First-principles data

crystal & symmetry & system & theory & remark & result \\
\hline
hydrogenated amorphous silicon carbonitride (a-SiCN:H, 21 at.% H, Si$_{46}$N$_{32}$C$_{26}$H$_{28}$ cell) & - & reaction Si-H + H2 → Si-H + H2 of one molecule with one Si-H bond, lowest value found among bonds of this type & rev-vdW-DF2 on r²SCAN+rVV10 geometries & the same calculation in r2SCAN+rVV10 missed its lab check on reaction energies; the glass is a bond-switching model; this glass's gap and easiest reactions may be those of defects; an exchange, so it measures only a rearrangement of the glass & ΔE$_{rxn}$ (vs. free molecule + empty glass, by-product removed to the gas phase, negative = favourable) 0.00 eV \\
bare MgO(100) & - & reaction H2O → OH* + H* (dissociative adsorption), 1.41 nm² cell & HSE06-D3(BJ)//r²SCAN+rVV10 & not checked against measurements & E$_{ads}$ of the unreacted molecule (negative = bound) -0.63 eV \\
OH-covered monoclinic HfO$_{2}$(-111) (2.3 terminal OH nm⁻², 2.3 bridging OH nm⁻²) & - & band of the Hf-O stretch of OH bonded to Ga and Hf (mixed with the Ga-O stretch of OH bonded to Ga and Hf; one mode per cell) at the reacting site after the step O-H* + GaEt3 → O-GaEt2* + C2H6, A$_{cell}$ = 1.3 nm² & rev-vdW-DF2 & such values missed their lab check in r2SCAN+rVV10; the product may have lower forms; less sure, as it couples to atoms that were held & harmonic frequency ω 368 cm⁻¹ \\
ordered Mg$_{0.5}$Zn$_{0.5}$O & Pmc2$_{1}$ & aluminum interstitial defect (Al$_{i}$), alloy with ordered site occupancies & r²SCAN with HSE06 band edges & a lower state may be missing; an unsure finite-size correction & E$_{ZPL}$ (hole capture, initial charge +1) 2.75 eV; Franck-Condon shift d$_{FC}$ for capture of a hole by a center of charge +1 1.02 eV; average vibrational quantum for hole capture by a center of charge +1 50 meV; classical barrier for nonradiative hole capture in charge state +1 0.73 eV; spectral width of the emission at room temperature (h⁺ capture, initial q = +1) 0.62 eV \\